Zn2Cd3SeS3Te (Cm) | r²SCAN+SOC (remark: doubtful: it includes the strain energy of another functional's geometry) | energy of mixing from Cd3Zn2Se4Te and Cd3Zn2S4Te in the Imm2 structure: 0.525 meV/atom